With LAK on r²SCAN geometries, we obtain for a Zn atom (bonded to 4 O; 3.91 Å from the defect) at an O vacancy holding one H (charge -1; as H on metal; the missing O was bonded to 1 In, 1 Ga and 2 Zn; nearest metals Ga at 1.7 Å, Zn at 1.9 Å, In at 2.1 Å, Zn at 2.2 Å and Zn at 3.4 Å) in amorphous InGaZnO4 (cooled at 270 K/ps) (remark: such values missed their lab check; a learned potential made the glass; metals trap two of the electrons, and in HSE06 such forms are almost never as stable as charge +1; the sign means little, as η is near 1) a nuclear quadrupole coupling constant C_Q of ⁶⁷Zn of 24.8 MHz.

With LAK on r²SCAN geometries, we obtain for a Zn atom (bonded to 4 O; 3.08 Å from the defect) at interstitial H (charge -1; as H on metal; nearest metals Zn at 1.7 Å, Ga at 1.7 Å, Ga at 2.7 Å, Zn at 2.8 Å and Zn at 3.1 Å) in a-Ga-Zn-O (cation ratio Ga:Zn = 1:2) (remark: such values missed their lab check; a learned potential made the glass; usually not the lowest form at this charge) a nuclear quadrupole coupling constant C_Q of ⁶⁷Zn of 26.0 MHz.

Calculations on a Zn atom (bonded to 5 O at 1.97 to 2.40 Å) in amorphous multicomponent oxide with In, Ga and Zn cations in a mole ratio of 1:3:6 (quenched structure 5, no defects) with r2SCAN meta-GGA (remark: such values missed their lab check; a learned potential made the glass) yield a nuclear quadrupole coupling constant C_Q of ⁶⁷Zn of 12.2 MHz and a η (EFG) of 0.36.

With LAK on r²SCAN geometries, we obtain for a Zn atom (bonded to 5 O; to 4 O without the defect; 3.85 Å from the defect) at interstitial H (charge -1; as H on metal; nearest metals Zn at 1.6 Å, Zn at 1.6 Å, Ga at 2.7 Å, Ga at 3.0 Å and Ga at 3.4 Å) in a-Ga-Zn-O (cation ratio Ga:Zn = 1:1) (remark: such values missed their lab check; a learned potential made the glass; usually not the lowest form at this charge; includes a lasting rearrangement of the glass) a nuclear quadrupole coupling constant C_Q of ⁶⁷Zn of 21.6 MHz.